Simulation summary

NHN* on Mo(321)
functional: rev-vdW-DF2
remark: this method missed its lab check
energy of formation from NH3(g) and H2(g): -0.04 eV

CH3C(C)C(C)CHCHCC adsorbed on Ru(0001)
functional: RPBE//rev-vdW-DF2
remark: the same calculation in rev-vdW-DF2 missed its lab check
energy of formation from CH4(g) and H2(g): 11.65 eV

Rh(acac) adsorbed on Rh(111), acac: acetylacetonate
functional: rev-vdW-DF2
remark: this method missed its lab check
energy of formation from Rh(s), CH4(g), H2O(g) and H2(g): 5.53 eV

interstitial O2 molecule in InGaZnO4 (amorphous, 270 K/ps cooling), at a site beside a void where it rests at charge 0 as a triplet O2 molecule, with O bonded to no metal, and O bonded to In at 2.59 Å, Fermi level at the conduction band minimum, against O2 gas
functional: HSE06 hybrid DFT
remark: a learned potential made the glass; not checked against measurements, and a related check on crystals missed; without dispersion; one site in one model
ΔEf (charge 0): 0.71 eV
ΔEf (charge -1): -0.36 eV
ΔEf (charge -2): -0.45 eV

CHC* on Ir(111)
functional: optB88-vdW//rev-vdW-DF2
remark: the same calculation in rev-vdW-DF2 missed its lab check
energy of formation from CH4(g) and H2(g): 2.62 eV